Calculated properties

When Pd substituting for Cu (site 2 of 2) in Cu3In (I4/mmm) (1 in 24) is calculated with SOGGA, the density of electronic states g(E) within roughly 0.4 eV on either side of the Fermi level is 0.285 states/eV per atom.
We ran OFR2 on a Pb atom occupying a Zr lattice site (Pb_Zr) in tetragonal zirconium monosulfide (ZrS) (#129) (site fraction 1/16) and found that its density of electronic states g(E) within roughly 0.4 eV on either side of the Fermi level is 0.559 states/eV per atom.
We ran HSE on Nb2CN (P3m1) and found that its density of electronic states g(E) within roughly 0.4 eV on either side of the Fermi level is 0.327 states/eV per atom.
We ran AM05 on a Ga atom occupying a Si lattice site (Ga_Si) in tetragonal Ni2Si2Zr (#139) (25% Ga doping) and found that its density of electronic states g(E) within roughly 0.4 eV on either side of the Fermi level is 0.671 states/eV per atom.
We ran r2SCAN-L on tetragonal Nb4Ta (#87) and found that its density of electronic states g(E) within roughly 0.4 eV on either side of the Fermi level is 1.434 states/eV per atom.
We ran GGA-PBEsol on a neutral Rh monovacancy (V_Rh) (site 2 of 3) in tetragonal La2Rh4Sb3Y (#115) (30 atoms/cell) and found that its density of electronic states g(E) within roughly 0.4 eV on either side of the Fermi level is 0.685 states/eV per atom.
We ran r²SCAN on V6WMn (P4/mmm) and found that its density of electronic states g(E) within roughly 0.4 eV on either side of the Fermi level is 1.188 states/eV per atom.
We ran vdW-DF3-opt1 on trigonal Rh3Zn2Zr (#164) and found that its density of electronic states g(E) within roughly 0.4 eV on either side of the Fermi level is 0.377 states/eV per atom.
When a Mn atom occupying an Ir lattice site (Mn_Ir) in Cu3Au-type Ir3Ta (site fraction 1/24) is calculated with r²SCAN, the density of electronic states g(E) within roughly 0.4 eV on either side of the Fermi level is 0.356 states/eV per atom, the DOS spin polarization near EF is -0.78 % and the largest atomic spin magnetic moment is 3.454 μ_B.
When a Si atom occupying a Ti lattice site (Si_Ti) in tetragonal AgTi2 (#139) (site fraction 1/18) is calculated with r²SCAN, the density of electronic states g(E) within roughly 0.4 eV on either side of the Fermi level is 0.739 states/eV per atom.
We ran r²SCAN on a neutral Ca monovacancy (V_Ca) in hexagonal Ca2In3Rh (#194) (36 atoms/cell) and found that its density of electronic states g(E) within roughly 0.4 eV on either side of the Fermi level is 0.513 states/eV per atom.
We ran r2SCAN+rVV10 on a Sn atom occupying a Ti lattice site (Sn_Ti) (3-fold site) in α-titanium aluminum carbide 312 (site fraction 1/24) and found that its density of electronic states g(E) within roughly 0.4 eV on either side of the Fermi level is 0.295 states/eV per atom.